Simulation summary

HSE06 gives trigonal Ag2Cu3Ir in P-3m1 an elastic constant C33 of 211.1 GPa, an elastic constant C44 of 37.59 GPa, a Poisson's ratio (Hill average) of 0.335, a longitudinal speed of sound in a polycrystal of 4.252 km/s, a transverse speed of sound in a polycrystal of 2.118 km/s and an elastic Debye temperature of 291.8 K.
PBEsol predicts that tetragonal GaCu2TiLa in I-4m2 has an elastic constant C33 of 116.5 GPa, an elastic constant C44 of 38.12 GPa, a Drude plasma energy (mean over directions) of 2.125 eV, a Drude plasma energy (in the basal plane) of 2.157 eV, a resistivity times mean free path, ρλ (mean over directions) of 24.82 10⁻¹⁶ Ω m² and a resistivity times mean free path, ρλ (in the basal plane) of 23.70 10⁻¹⁶ Ω m².
PBEsol predicts that Ti3Zn2Al in P4/mmm has an elastic constant C33 of 166.7 GPa, an elastic constant C44 of 111.6 GPa, a Drude plasma energy (mean over directions) of 4.063 eV, a Drude plasma energy (in the basal plane) of 4.509 eV, a Drude plasma energy (along c) of 2.977 eV and a resistivity times mean free path, ρλ (mean over directions) of 10.02 10⁻¹⁶ Ω m².
PBEsol gives trigonal LaGeTaO6 in P-31c an elastic constant C33 of 176.4 GPa, an elastic constant C44 of 55.85 GPa, a Poisson's ratio (Hill average) of 0.331, a longitudinal speed of sound in a polycrystal of 5.742 km/s, a transverse speed of sound in a polycrystal of 2.885 km/s and an elastic Debye temperature of 408.3 K.
PBEsol predicts that Ti2TaAl5 in I4/mmm has an elastic constant C33 of 208.3 GPa, an elastic constant C44 of 109.3 GPa, a Poisson's ratio (Hill average) of 0.242, a longitudinal speed of sound in a polycrystal of 6.559 km/s, a transverse speed of sound in a polycrystal of 3.824 km/s and an elastic Debye temperature of 504.8 K.
PBEsol predicts that hexagonal Ba2Zn2SiPb in P-6m2 has an elastic constant C33 of 58.03 GPa, an elastic constant C44 of 26.61 GPa, a Poisson's ratio (Hill average) of 0.242, a longitudinal speed of sound in a polycrystal of 3.539 km/s, a transverse speed of sound in a polycrystal of 2.065 km/s and an elastic Debye temperature of 222.2 K.
HSE06 gives hexagonal CuZrGe in P63/mmc an elastic constant C33 of 167.4 GPa, an elastic constant C44 of 97.01 GPa, a Poisson's ratio (Hill average) of 0.258, a longitudinal speed of sound in a polycrystal of 5.659 km/s, a transverse speed of sound in a polycrystal of 3.234 km/s and an elastic Debye temperature of 422.1 K.
PBEsol gives tetragonal Al3BN2P2 in P-4m2 an elastic constant C33 of 209.4 GPa, an elastic constant C44 of 122.0 GPa, a Poisson's ratio (Hill average) of 0.254, a Vickers hardness (empirical estimate) of 13.41 GPa, a longitudinal speed of sound in a polycrystal of 9.579 km/s and a transverse speed of sound in a polycrystal of 5.500 km/s.
HSE06 predicts that tetragonal NiRuCa2Ge2 in P-4m2 has an elastic constant C33 of 65.95 GPa, an elastic constant C44 of 42.12 GPa, a Poisson's ratio (Hill average) of 0.230, a longitudinal speed of sound in a polycrystal of 4.828 km/s, a transverse speed of sound in a polycrystal of 2.859 km/s and an elastic Debye temperature of 349.5 K.
HSE06 gives hexagonal Al3PdY3Si2 in P-62m an elastic constant C33 of 192.1 GPa, an elastic constant C44 of 98.91 GPa, a Poisson's ratio (Hill average) of 0.228, a longitudinal speed of sound in a polycrystal of 6.231 km/s, a transverse speed of sound in a polycrystal of 3.700 km/s and an elastic Debye temperature of 454.9 K.
PBEsol predicts that tetragonal TaCaO3 in P4/mbm has an elastic constant C33 of 464.1 GPa, an elastic constant C44 of 49.94 GPa, a highest zone-centre vibration of the computed cell of 705.2 cm⁻¹, a Poisson's ratio (Hill average) of 0.310, a longitudinal speed of sound in a polycrystal of 6.263 km/s and a transverse speed of sound in a polycrystal of 3.285 km/s.
PBEsol gives rhombohedral TaLi3SSe3 in R3m an elastic constant C33 of 14.87 GPa, an elastic constant C44 of 10.11 GPa, a Poisson's ratio (Hill average) of 0.267, a longitudinal speed of sound in a polycrystal of 2.313 km/s, a transverse speed of sound in a polycrystal of 1.304 km/s and an elastic Debye temperature of 140.2 K.
PBEsol gives rhombohedral AuCa2O2Br in R-3m an elastic constant C33 of 112.5 GPa, an elastic constant C44 of 17.04 GPa, a Poisson's ratio (Hill average) of 0.337, a longitudinal speed of sound in a polycrystal of 4.087 km/s, a transverse speed of sound in a polycrystal of 2.028 km/s and an elastic Debye temperature of 252.3 K.
PBEsol predicts that trigonal SrGeV2O8 in P-3 has an elastic constant C33 of 108.3 GPa, an elastic constant C44 of 34.39 GPa, a longitudinal speed of sound in a polycrystal of 4.362 km/s, a transverse speed of sound in a polycrystal of 2.775 km/s and an elastic Debye temperature of 379.1 K.
PBEsol predicts that tetragonal Zn2GeSiSb4 in I-42m has an elastic constant C33 of 80.26 GPa, an elastic constant C44 of 36.12 GPa, a Poisson's ratio (Hill average) of 0.285, a longitudinal speed of sound in a polycrystal of 4.100 km/s, a transverse speed of sound in a polycrystal of 2.248 km/s and an elastic Debye temperature of 247.0 K.
PBEsol gives hexagonal Rh3Sc in P63/mmc an elastic constant C33 of 390.1 GPa, an elastic constant C44 of 76.04 GPa, a Poisson's ratio (Hill average) of 0.303, a longitudinal speed of sound in a polycrystal of 5.758 km/s, a transverse speed of sound in a polycrystal of 3.059 km/s and an elastic Debye temperature of 416.6 K.
CAM-B3LYP gives rhombohedral AlCdSbSe in R3m an elastic constant C33 of 110.3 GPa, an elastic constant C44 of 24.76 GPa, a Poisson's ratio (Hill average) of 0.279, a longitudinal speed of sound in a polycrystal of 4.365 km/s, a transverse speed of sound in a polycrystal of 2.417 km/s and an elastic Debye temperature of 260.9 K.
PBEsol gives Ba2Li3Ge in R-3m an elastic constant C33 of 12.53 GPa, an elastic constant C44 of 5.72 GPa, a Poisson's ratio (Hill average) of 0.336, a longitudinal speed of sound in a polycrystal of 2.475 km/s, a transverse speed of sound in a polycrystal of 1.232 km/s and an elastic Debye temperature of 137.1 K.
rVV10 gives tetragonal Ta4Hf4Se3S in I4mm an elastic constant C33 of 62.02 GPa, an elastic constant C44 of 33.29 GPa and a Poisson's ratio (Hill average) of 0.231.
PBEsol predicts that tetragonal AlLa2CaO in P4/mmm has an elastic constant C33 of 102.0 GPa, an elastic constant C44 of 45.79 GPa, a Drude plasma energy (mean over directions) of 3.085 eV, a Drude plasma energy (in the basal plane) of 3.288 eV, a Drude plasma energy (along c) of 2.630 eV and a resistivity times mean free path, ρλ (mean over directions) of 22.91 10⁻¹⁶ Ω m².
HSE12s gives rhombohedral ScY3C2 in R-3m an elastic constant C33 of 120.2 GPa, an elastic constant C44 of 18.75 GPa, a highest zone-centre vibration of the computed cell of 538.5 cm⁻¹, an energy of mixing from Y2C and Sc2C in the R-3m structure of 24.24 meV/atom, a Poisson's ratio (Hill average) of 0.273 and a longitudinal speed of sound in a polycrystal of 5.393 km/s.
PBEsol gives tetragonal Au4Ti in I4/mmm an elastic constant C33 of 182.8 GPa, an elastic constant C44 of 67.18 GPa, a Poisson's ratio (Hill average) of 0.392, a longitudinal speed of sound in a polycrystal of 3.570 km/s, a transverse speed of sound in a polycrystal of 1.505 km/s and an elastic Debye temperature of 193.7 K.
PBEsol predicts that Zr4Ta4CuAu3 in I4mm has an elastic constant C33 of 237.4 GPa, an elastic constant C44 of 70.53 GPa, a Poisson's ratio (Hill average) of 0.336, a longitudinal speed of sound in a polycrystal of 4.269 km/s, a transverse speed of sound in a polycrystal of 2.121 km/s and an elastic Debye temperature of 268.9 K.
PBEsol predicts that ScAgF4 in P4/mmm has an elastic constant C33 of 166.1 GPa, an elastic constant C44 of 16.88 GPa, a Poisson's ratio (Hill average) of 0.348, a longitudinal speed of sound in a polycrystal of 5.358 km/s, a transverse speed of sound in a polycrystal of 2.590 km/s and an elastic Debye temperature of 373.2 K.
PBEsol gives tetragonal Ni5GeAs in P4/mmm an elastic constant C33 of 240.9 GPa, an elastic constant C44 of 97.70 GPa, a Poisson's ratio (Hill average) of 0.349, a longitudinal speed of sound in a polycrystal of 5.684 km/s, a transverse speed of sound in a polycrystal of 2.734 km/s and an elastic Debye temperature of 401.9 K.
PBEsol predicts that tetragonal SnZnMg4 in P4/mmm has an elastic constant C33 of 78.10 GPa, an elastic constant C44 of 22.66 GPa, a Drude plasma energy (mean over directions) of 5.130 eV, a Drude plasma energy (in the basal plane) of 5.193 eV, a Drude plasma energy (along c) of 5.003 eV and a resistivity times mean free path, ρλ (mean over directions) of 16.70 10⁻¹⁶ Ω m².
PBEsol predicts that rhombohedral Cu3Cs3As2 in R-3m has an elastic constant C33 of 43.25 GPa, an elastic constant C44 of 10.00 GPa, a highest zone-centre vibration of the computed cell of 286.5 cm⁻¹, a Poisson's ratio (Hill average) of 0.341, a longitudinal speed of sound in a polycrystal of 2.506 km/s and a transverse speed of sound in a polycrystal of 1.230 km/s.
HSE06 predicts that trigonal V2WSiC4 in P3m1 has an elastic constant C33 of 394.4 GPa, an elastic constant C44 of 67.36 GPa, a Poisson's ratio (Hill average) of 0.344, a longitudinal speed of sound in a polycrystal of 7.217 km/s, a transverse speed of sound in a polycrystal of 3.521 km/s and an elastic Debye temperature of 525.7 K.
PBEsol gives tetragonal MgK2GeSe4 in I-42m an elastic constant C33 of 72.87 GPa, an elastic constant C44 of 10.49 GPa, a Poisson's ratio (Hill average) of 0.263, a longitudinal speed of sound in a polycrystal of 3.293 km/s, a transverse speed of sound in a polycrystal of 1.867 km/s and an elastic Debye temperature of 208.1 K.
PBEsol predicts that NbW3Ru2C3 in P3m1 has an elastic constant C33 of 456.9 GPa, an elastic constant C44 of 65.02 GPa, a Poisson's ratio (Hill average) of 0.376, a longitudinal speed of sound in a polycrystal of 5.449 km/s, a transverse speed of sound in a polycrystal of 2.427 km/s and an elastic Debye temperature of 352.9 K.
PBEsol predicts that rhombohedral Sc4ZnMgO8 in R3m has an elastic constant C33 of 243.6 GPa, an elastic constant C44 of 56.84 GPa, a Poisson's ratio (Hill average) of 0.317, a longitudinal speed of sound in a polycrystal of 7.893 km/s, a transverse speed of sound in a polycrystal of 4.090 km/s and an elastic Debye temperature of 600.6 K.
GFN1-xTB (tight binding) predicts that trigonal WZrSSe3 in P3m1 (remark: doubtful: it relaxed to a cell whose proportions differ from the given one's by over 8%) has an elastic constant C33 of 75.91 GPa, an elastic constant C44 of 6.87 GPa and a Poisson's ratio (Hill average) of 0.321.